Calculated properties

compound	space group	case	method	remark	result
NiSi2 (nickel silicide)	-	open ledge with line direction [11-2] on the (111)-oriented surface, fluorite structure, unreconstructed, one layer high	DFT (PBEsol)	the same calculation in r2SCAN+rVV10 missed its lab check	step formation energy β per unit length extrapolated to infinite terrace width from 3.8–13.3 Å wide terraces 176.2 meV/Å
MoSi2 (molybdenum silicide)	-	step edge parallel to [1-10] between (110) terraces, C11b structure, unreconstructed, one layer high	LDA on rescaled PBEsol geometries	the same calculation in r2SCAN+rVV10 missed its lab check; not converged with the slab's thickness or the k-mesh	step formation energy β per unit length extrapolated to infinite terrace width from 7.8–15.6 Å wide terraces 39.9 meV/Å
Ti	P63/mmc, #194	alternating A- and B-type close-packed steps on the (0001) surface, unreconstructed, one layer high	r²SCAN+rVV10 on rescaled PBEsol geometries	this method missed its lab check; run without spin, though a magnetic state lies lower	step formation energy β per unit length extrapolated to infinite terrace width from 5.0–13.8 Å wide terraces 74.4 meV/Å